Ti2FeS4 in C2/m, (110) face, 9.5 Å film by DFT-LDA (remark: doubtful) -> mean distance to the nearest neighbour 2.232 Å, distance between the film's outermost nuclei 8.767 Å, shortest distance between two atoms 2.117 Å
layered lithium niobite, neutral interstitial Li, under +1% of biaxial strain in the (0001) plane, 32-atom cell, from the pure elements by SevenNet-l3i5 (machine-learned potential) -> formation energy 0.67 eV
rock-salt zinc oxide in Fm-3m, (001) face, 12.8 Å film by GGA-PBEsol -> ionization potential 5.18 eV [experiment: ZnO (P63mc): ionisation energy = 7.82 eV (photoemission threshold)]
Heusler AlRu2Ti, substitutional Zn on the Al site, 1 in 8 by r²SCAN -> lattice constant a 6.057 Å, mean distance from the doped site to its 8 nearest neighbours 2.637 Å, change in volume per atom 0.004 %
ZnMgO2 in P3m1, substitutional Ni on the Zn site, 1 in 9 by GGA-PBEsol -> substitution energy 2.56 eV
Cd2ZnSSe2 in I-4m2, (100) surface, 10.5 Å film by GGA-PBE -> electron affinity 4.33 eV
Ti4ZrN5 in Immm by GGA-PBEsol -> volume 9.9 Å³/atom
Mo3Se2STe3, sheet by GGA-PBEsol -> formation energy -0.51 eV/atom
Cd3Nb2P4 in P-43m by LAK -> density of states within about 0.4 eV of the Fermi level 0.557 states/eV per atom
Ga2TeS in R3m, two-dimensional crystal, 1 layer by r2SCAN+D3(BJ) (remark: doubtful) -> ionization potential 5.65 eV
Mg3CaH8 in Immm, neutral missing H atom (next to 1 Ca, 1 H and 2 Mg), 24-atom cell, from the pure elements by GGA-PBEsol -> formation energy 1.29 eV
Heusler Zn2AgAu, (110) face, 8.8 Å film by GGA-PBEsol -> surface energy 0.98 J/m2
MgZn3Si4O12 in C2 by SevenNet-0 (machine-learned potential) -> bulk modulus 104 GPa
wurtzite aluminum arsenide in P63mc, neutral missing As atom, 48-atom cell, As-rich by PBE+D3(BJ) (remark: doubtful: it includes the strain energy of another functional's geometry) -> formation energy 4.40 eV
Al2PAs in R-3m by DFT-LDA -> density of states within about 0.4 eV of the Fermi level 0.335 states/eV per atom
GeSiS4 in I-4, substitutional Ga on the Si site, 1 in 5 by PET-OMat-S (machine-learned potential) -> substitution energy 0.85 eV